| crystal | system | theory | remark | result |
|---|---|---|---|---|
| bare (0001) face of beta-Si₃N₄ | surface Si atom (bonded to 3 N, and to C of the adsorbate; 0.1 Å below the adsorbate-free surface's top heavy atom) beside reacted CH4 (split into CH3 (on Si) and H (on N)), coverage 0.67 per nm² | r2SCAN ΔSCF on r2SCAN+rVV10 geometries | its lab check passed, but had no case like this; the surface is metastable, as it has a lower form; other products may be lower | core-level Si 2p3/2 binding energy (from the vacuum level of the adsorbate-free surface, calibrated to one measured line) 105.92 eV; core-level Si 2p3/2 binding-energy shift (relative to the substrate's own line) -0.89 eV; initial-state part of the Si 2p3/2 shift (relative to the substrate's own line) -0.99 eV; final-state (screening) part of the Si 2p3/2 shift (relative to the substrate's own line) 0.10 eV |
| amorphous SiO₂ with 4.1 Si-CH₃ groups/nm² | surface Si atom (bonded to 3 O, and to O of the adsorbate; 1.5 Å below the adsorbate-free surface's top heavy atom) beside reacted O2 (turned into CH3O2 (with CH3 from the slab, on Si)), coverage 0.69 per nm² | PBEsol ΔSCF on r2SCAN+rVV10 geometries | its lab check passed, but had no case like this; one small patch, and a learned potential made the glass; other products may be lower | core-level Si 2p3/2 binding energy (from the vacuum level of the adsorbate-free surface, calibrated to one measured line) 107.82 eV; core-level Si 2p3/2 binding-energy shift (relative to the substrate's own line) -0.02 eV |